First-principles data

[DFT-LDA] Cd₃S₂Te [P3m1, trigonal], neutral cadmium vacancy (V_Cd) (next to 1 S and 3 Te), 24-atom supercell, -3% in-plane biaxial strain, (0001)-oriented in the ordered crystal's frame (remark: doubtful): total spin magnetic moment of the cell = 0.127 Bohr magnetons, largest local spin magnetic moment μ_spin = 0.018 Bohr magnetons
[DFT (PBE)] Sb2Te3, neutral Te-on-Sb antisite in a sheet, 35-atom cell (remark: doubtful): total spin magnetic moment of the cell = 0.498 Bohr magnetons, largest local spin magnetic moment μ_spin = 0.074 Bohr magnetons
[DFT (PBE)] CrS₄W [P6̄m2, hexagonal], neutral sulfur vacancy (V_S) (next to 3 Cr), calculated in a cell of 24 atoms (remark: doubtful: the moment doesn't fit the electron count, so bands are partly filled on this k-mesh): total spin magnetic moment of the cell = 7.861 Bohr magnetons, largest local spin magnetic moment μ_spin = 2.409 Bohr magnetons
[DFT-LDA] GaSe, neutral selenium-on-gallium antisite defect (Se_Ga) in a sheet, calculated in a cell of 64 atoms: total spin magnetic moment of the cell = 1 Bohr magnetons, largest local spin magnetic moment μ_spin = 0.397 Bohr magnetons
[r2SCAN meta-GGA] Al₂NbO₈Ta [Pnc2, orthorhombic], hafnium at the tantalum position (Hf_Ta), 1/4 substitution (remark: doubtful): total spin magnetic moment of the cell = 0.338 Bohr magnetons, largest local spin magnetic moment μ_spin = 0.070 Bohr magnetons
[revPBE] ilmenite-type MnO₃Sn, neutral tin-on-manganese antisite defect (Sn_Mn), calculated in a cell of 40 atoms: total spin magnetic moment of the cell = 5 Bohr magnetons, largest local spin magnetic moment μ_spin = 4.548 Bohr magnetons
[r2SCAN meta-GGA] C₂GeSi [P3m1, trigonal], neutral carbon vacancy (V_C) (next to 4 Ge), calculated in a cell of 32 atoms (remark: doubtful): total spin magnetic moment of the cell = 0.438 Bohr magnetons, largest local spin magnetic moment μ_spin = 0.083 Bohr magnetons
[DFT (PBEsol)] Na3LiI4 [P-43m], Mg substituting for Li, 1 in 4 (remark: doubtful: the moment doesn't fit the electron count, so bands are partly filled on this k-mesh): total spin magnetic moment of the cell = 0.750 Bohr magnetons, largest local spin magnetic moment μ_spin = 0.212 Bohr magnetons
[DFT (PBEsol)] CoSiV [I4̄m2, tetragonal], neutral vanadium vacancy (Vac_V), 24-atom supercell, -1% in-plane biaxial strain, (001)-oriented in the ordered crystal's frame (remark: doubtful: the moment doesn't fit the electron count, so bands are partly filled on this k-mesh): total spin magnetic moment of the cell = 0.754 Bohr magnetons, largest local spin magnetic moment μ_spin = 0.154 Bohr magnetons
[r2SCAN+rVV10] CFKO₃Sr [P6̄m2, hexagonal], phosphorus at the oxygen position (P_O), 1/18 substitution: total spin magnetic moment of the cell = 1 Bohr magnetons, largest local spin magnetic moment μ_spin = 0.178 Bohr magnetons
[DFT (PBE)] AgFeMo₂O₈ [P2, monoclinic], neutral oxygen vacancy (V_O) (site 1 of 4), calculated in a cell of 24 atoms (remark: not the ground state): total spin magnetic moment of the cell = 8 Bohr magnetons, largest local spin magnetic moment μ_spin = 3.353 Bohr magnetons
[DFT-LDA] In₂SSe [P6̄m2, hexagonal], antimony at the selenium position (Sb_Se), with 25% antimony (remark: doubtful): total spin magnetic moment of the cell = 0.296 Bohr magnetons, largest local spin magnetic moment μ_spin = 0.239 Bohr magnetons
[DFT-LDA] TiSiC2 [P3m1], V substituting for Si (site 2 of 2), under +2% of biaxial strain in the (0001) plane (on the ordered crystal's own axes), 25% V (remark: doubtful: the moment doesn't fit the electron count, so bands are partly filled on this k-mesh): total spin magnetic moment of the cell = 0.732 Bohr magnetons, largest local spin magnetic moment μ_spin = 0.370 Bohr magnetons
[DFT (PBEsol)] Ga₃In₂P₅ [Cm, monoclinic], lead at the gallium position (Pb_Ga) (site 3 of 3), with 11.1% lead (remark: doubtful): total spin magnetic moment of the cell = 0.232 Bohr magnetons, largest local spin magnetic moment μ_spin = 0.022 Bohr magnetons
[DFT (PBEsol)] AlBi₂FeO₆ [R3, rhombohedral], neutral iron-on-aluminum antisite defect (Fe_Al), calculated in a cell of 40 atoms (remark: not the ground state): total spin magnetic moment of the cell = 21 Bohr magnetons, largest local spin magnetic moment μ_spin = 3.947 Bohr magnetons
[DFT (PBE)] O₂Ti [Pnma, orthorhombic], vanadium at the titanium position, 1/8 substitution: total spin magnetic moment of the cell = 1 Bohr magnetons, largest local spin magnetic moment μ_spin = 0.851 Bohr magnetons